At the PBEsol on r2SCAN+rVV10 geometries level, wurtzite AlN(0001) sandwiched between short-circuited Ru(0001) electrodes (8 cation planes thick, hcp Ru strained to fit the film, abrupt single-domain model, with 1/3 H added for each outermost cation at its top interface) (remark: not checked against measurements; sensitive to the k-mesh; such voltages were far off in lab checks, mostly with the wrong sign) shows a built-in voltage (top electron barrier minus bottom, at zero displacement field) of -0.01 V.
According to r2SCAN+rVV10//rev-vdW-DF2, PH3 adsorbed on Al/Ru-terminated RuAl(110) (remark: the same calculation in rev-vdW-DF2 missed its lab check on binding energies; some starts fell apart, so it may be short-lived; the slab's lower magnetic state isn't used) has a harmonic free energy of adsorption at 10 Pa (200 °C) of -0.75 eV, a harmonic free energy of adsorption at 10 Pa (300 °C) of -0.53 eV and a harmonic free energy of adsorption at 10 Pa (400 °C) of -0.32 eV.
According to PBEsol ΔSCF on r2SCAN geometries, substitutional O on the As site next to substitutional Sn on the Ga site in ZB gallium arsenide (charge 0, atom: Sn with 3 As at 2.67 Å and 1 O at 2.99 Å, part of the defect) (remark: such values missed their lab check, which had only other elements; one k-point can split like atoms by about 0.3 eV) has a core-level Sn 3d binding-energy shift (relative to Sn on Ga's site at charge +1) of -1.05 eV.
At the HSE level, C on a lattice site next to a H interstitial in germanium-I (at the measured lattice, charge 0, spin 1/2, about C3v symmetry, nucleus: C with 1 H at 1.11 Å and 3 Ge at 2.05 to 2.06 Å, part of the defect, 3.28 Å from the atom with the most spin) shows an isotropic ¹³C hyperfine coupling a of 84.0 MHz, an axial ¹³C hyperfine coupling b (A∥ = a + 2b) of 7.38 MHz, a net spin on the atom (in its Voronoi cell) of 0.067 electrons, a net s spin on the atom (in its PAW sphere) of 0.012 electrons and a net p spin on the atom (in its PAW sphere) of 0.042 electrons.